Calculated properties

## CrMo₂N₃ (P3̄m1, #164)
MACE-MPA-0 (machine-learned potential) results
elastic constant C44: 191.3 GPa
Poisson's ratio (Hill average): 0.299
longitudinal speed of sound in a polycrystal: 8.952 km/s
transverse speed of sound in a polycrystal: 4.796 km/s
elastic Debye temperature: 752.7 K

## WRuN₂ (P6₃/mmc, #194)
PET-MAD-S 1.6 (machine-learned potential) results
elastic constant C44: 93.56 GPa

## HgZnSe₂ (P6₃mc, #186)
PBE results
remark: doubtful
elastic constant C44: 16.42 GPa
Poisson's ratio (Hill average): 0.338
longitudinal speed of sound in a polycrystal: 3.294 km/s
transverse speed of sound in a polycrystal: 1.630 km/s
elastic Debye temperature: 181.4 K

## TaMoCo₆ (P4/mmm, #123)
PET-OMat-S (machine-learned potential) results
elastic constant C44: 161.8 GPa
Poisson's ratio (Hill average): 0.270
longitudinal speed of sound in a polycrystal: 5.858 km/s
transverse speed of sound in a polycrystal: 3.288 km/s
elastic Debye temperature: 479.1 K

## CuPt-ordered Ga₂PAs
MACE-MPA-0+D3(BJ) (machine-learned potential) results
elastic constant C44: 36.61 GPa
Poisson's ratio (Hill average): 0.285
Vickers hardness (empirical estimate): 6.134 GPa
longitudinal speed of sound in a polycrystal: 5.337 km/s
transverse speed of sound in a polycrystal: 2.929 km/s
elastic Debye temperature: 349.6 K

## Cd₆S₄SeTe (P3m1, #156)
PET-MAD-S 1.6 (machine-learned potential) results
elastic constant C44: 13.14 GPa
Poisson's ratio (Hill average): 0.368
longitudinal speed of sound in a polycrystal: 3.803 km/s
transverse speed of sound in a polycrystal: 1.735 km/s
elastic Debye temperature: 193.2 K

## Ta₆AlSiC₄ (P6̄m2, #187)
PET-OMAD-S (machine-learned potential) results
elastic constant C44: 169.4 GPa
Poisson's ratio (Hill average): 0.276
longitudinal speed of sound in a polycrystal: 5.436 km/s
transverse speed of sound in a polycrystal: 3.023 km/s
elastic Debye temperature: 428.0 K

## Cd₃S₂Se (P3m1, #156), pressure: 3 GPa
PET-OMat-S (machine-learned potential) results
elastic constant C44: 13.10 GPa
Poisson's ratio (Hill average): 0.387
longitudinal speed of sound in a polycrystal: 4.058 km/s
transverse speed of sound in a polycrystal: 1.742 km/s
elastic Debye temperature: 197.9 K